DFT results

crystal	system	theory	remark	result
an O vacancy with added NH near the interface of orthorhombic Hf0.5Zr0.5O2(100) on amorphous SiO2	0.3 Å into the orthorhombic Hf0.5Zr0.5O2 from interface 1	r²SCAN	one site in one model; a nearby site is lower; a lower state of another sort isn't counted; includes a wider rearrangement of the stack; its depth differs with its charge; not checked against measurements	dissociation energy into the defect plus a free NH radical (positive if bound), charge +2 conserved 1.79 eV
O vacancy with added NH near the interface of nitrided SiO2 on the polar faces of 4H-SiC	0.9 Å past interface 1 into nitrided amorphous SiO2 on the 4H-SiC(0001) Si face	r²SCAN	one site in one model; the passivant doesn't stay bonded at the defect; includes a wider rearrangement of the stack; not checked against measurements	dissociation energy into the defect plus a free NH radical (positive if bound), charge 0 conserved 6.62 eV; binding energy (positive if bound) relative to a free NH radical (Fermi level at mid-gap of 4H-SiC) 6.62 eV; binding energy (positive if bound) relative to a free NH radical (Fermi level at the CBM of 4H-SiC) 6.62 eV
O-vacancy defect with NH added, near the a-Al2O3/a-In3GaZn2O8 heterointerface	in the amorphous In3GaZn2O8, 0.4 Å away from interface 1	HISS	one site in one model; a lower structure may be missing; its depth differs with its charge; not checked against measurements	dissociation energy into the defect plus a free NH radical (positive if bound), charge +2 conserved 1.47 eV
O vacancy complexed with NH near the o-HfO2(100)/a-SiO2 heterointerface	at a depth of 0.7 Å in orthorhombic HfO2, measured from interface 1	HISS	one site in one model; not checked against measurements	dissociation energy into the defect plus a free NH radical (positive if bound), charge +1 conserved 3.74 eV; dissociation energy into the defect plus a free NH radical (positive if bound), charge 0 conserved 6.68 eV; binding energy (positive if bound) relative to a free NH radical (Fermi level at the CBM of orthorhombic HfO2) 6.68 eV
regular As-As bond with added NH near the interface of Al2O3 on As-terminated In0.5Ga0.5As(001)	1.2 Å below the upper Al2O3/As-terminated In0.5Ga0.5As(001) interface (interface 1), in the In0.5Ga0.5As	HISS	one site in one model; a lower structure may be missing; includes a wider rearrangement of the stack; not checked against measurements	dissociation energy into the defect plus a free NH radical (positive if bound), charge +1 conserved 3.57 eV; dissociation energy into the defect plus a free NH radical (positive if bound), charge 0 conserved 3.49 eV; Eb (positive = bound) vs. free NH radical, EF = E_VBM of In0.5Ga0.5As 3.57 eV; binding energy (positive if bound) relative to a free NH radical, Fermi level at mid-gap of In0.5Ga0.5As 3.49 eV; ΔEb (positive if bound) relative to a free NH radical for EF = E_CBM(In0.5Ga0.5As) 3.49 eV